Calculations on Ta₂TiMoP₄ (Pmm2) with WC yield a calculated E_gap of 0.00 eV.

Calculations on Hf₂RuPd (Fm-3m) with GGA-PBEsol yield an elastic stiffness c44 of 67.68 GPa, a Poisson's ratio νH in the Hill approximation of 0.403, a polycrystalline longitudinal sound velocity of 4.193 km/s, an aggregate shear-wave velocity VS of 1.691 km/s and a θD from the mean sound velocity of 221.6 K.

Calculations on In₂Al₃N₅ (R3m) with CHGNet 0.3.0 (machine-learned potential) yield a volume of 12.7 Å³/atom.

Calculations on Co₃PtSi₈ (Pm-3m) with r2SCAN meta-GGA yield a volume of 13.3 Å³/atom.

With GGA-PBEsol, we obtain for L12 Pt3Ga (Pm-3m) a lowest zone-centre optic mode frequency (negative when imaginary) of 94.69 cm⁻¹.

Calculations on InAl₄AsSb₄ (R3m) (uniaxial [11-20] strain of +0.75%) with GGA-PBEsol yield a calculated E_gap of 0.00 eV.

Calculations on ZrSnS₃Te (P3m1) with r2SCAN meta-GGA (remark: doubtful: it includes the strain energy of another functional's geometry) yield a formation energy of -0.95 eV/atom.

With r2SCAN meta-GGA, we obtain for Zr₂NiZn (P4/mmm) a density ρ of 7.360 g/cm3, an average nearest-neighbor distance of 2.803 Å, an a of 3.277 Å, a c-axis lattice parameter of 6.439 Å and a ⟨d⟩ from the Ni site to its 12 NNs of 2.939 Å.

With r²SCAN+D3(BJ), we obtain for Sn₂HfS₂Se₄ (P3m1) a density ρ of 5.891 g/cm3, an average nearest-neighbor distance of 2.639 Å, an a of 3.752 Å, a c-axis lattice parameter of 18.40 Å and a ⟨d⟩ from the Hf site to its 6 NNs of 2.618 Å.

Calculations on KClF₆ (R-3) with r²SCAN+D3(BJ) yield a formation energy of -1.30 eV/atom.

With Stillinger-Weber (force field), we obtain for Zn₂STe (P3m1) a volume of 24.2 Å³/atom.

With PET-OMAD-S (machine-learned potential), we obtain for Ge₂CdS₂Te (P3m1) a formation energy of -0.27 eV/atom.

With r2SCAN meta-GGA, we obtain for SrNiRuGe₂ (I-4m2) ((001) plane strained biaxially by -3%) a strain along the (001) plane normal of 4.867 %.

Calculations on GeHgSe2 (R3m) with DFT-LDA yield an elastic stiffness c13 of 16.62 GPa, an elastic stiffness c33 of 73.69 GPa, an elastic stiffness c44 of 22.32 GPa and a Poisson's ratio νH in the Hill approximation of 0.275.

With PET-OMAD-S (machine-learned potential), we obtain for Y₂VSbO₈ (I-4m2) a Voigt–Reuss–Hill shear modulus of 49.22 GPa, a VRH Young's modulus of 131.1 GPa, an elastic stiffness c11 of 226.1 GPa, an elastic stiffness c12 of 54.53 GPa, an elastic stiffness c13 of 85.41 GPa and an elastic stiffness c33 of 280.5 GPa.

Calculations on TaRhAl (Imma) with GAM yield an electronic density of states near the Fermi level (within about 0.2 eV) of 1.004 states/eV per atom.

With SevenNet-l3i5 (machine-learned potential), we obtain for RbSr₂O₆I (R-3) an elastic stiffness c44 of 22.21 GPa, a Poisson's ratio νH in the Hill approximation of 0.284, a polycrystalline longitudinal sound velocity of 4.327 km/s, an aggregate shear-wave velocity VS of 2.376 km/s and a θD from the mean sound velocity of 305.2 K.

Calculations on Y₃PdLiAg (I4/mmm) with BEEF-vdW yield a calculated E_gap of 0.00 eV.

With HSE06+D3, we obtain for SiSSe (C2/m) (under 4 GPa pressure) (remark: without LO-TO splitting) a highest optical phonon frequency at Γ of 603 cm⁻¹.

With r2SCAN meta-GGA, we obtain for V₅Ga (Cmmm) a lowest zone-centre optic mode frequency (negative when imaginary) of 135.2 cm⁻¹.

With MACE-MPA-0+D3(BJ) (machine-learned potential), we obtain for barium indate (P2₁/c) a lowest zone-centre optic mode frequency (negative when imaginary) of -105.9 cm⁻¹.

Calculations on YHBrI (P6₃mc) (under 2 GPa pressure) with HSE06+D3 (remark: without LO-TO splitting) yield a highest optical phonon frequency at Γ of 1081 cm⁻¹.

Calculations on ScIrRhGa (I-4m2) with MACE-MPA-0 (machine-learned potential) yield a volume of 15.2 Å³/atom.

Calculations on Sc₂In₂BN₅ (R3m) with HSE06 hybrid DFT yield a formation energy of -0.28 eV/atom.

With GGA-PBEsol, we obtain for SrGa2S4 (I422) a formation energy of -1.19 eV/atom.

With DFT-LDA, we obtain for Hf2MoAu (Fm-3m) a formation energy of -0.34 eV/atom.

With rSCAN, we obtain for HfIrAuIn (F-43m) an electronic density of states near the Fermi level (within about 0.2 eV) of 0.516 states/eV per atom and a ⟨vF⟩ of 5.706 10⁵ m/s.

Calculations on yttrium orthoaluminate (Pnma) with HSE06 hybrid DFT yield a highest zone-center phonon frequency of the computed cell of 739.0 cm⁻¹.

Calculations on Mg₄PtZnGe₂ (P-6m2) with r2SCAN meta-GGA yield a density ρ of 5.686 g/cm3, an average nearest-neighbor distance of 2.687 Å, an a of 4.427 Å, a c-axis lattice parameter of 8.655 Å and a ⟨d⟩ from the Zn site to its 11 NNs of 2.844 Å.

Calculations on Sc₂GaAl₃N₆ (P3m1) with GGA-PBEsol yield a formation energy of -1.33 eV/atom.

With GGA-PBEsol, we obtain for In₄GaP₂Sb₃ (R3m) ((0001) plane strained biaxially by +0.8%) a lowest zone-centre optic mode frequency (negative when imaginary) of 26.43 cm⁻¹.

With PET-MAD-S 1.6 (machine-learned potential), we obtain for KNaZn₂Bi₂ (P4mm) a lowest zone-centre optic mode frequency (negative when imaginary) of 37.80 cm⁻¹.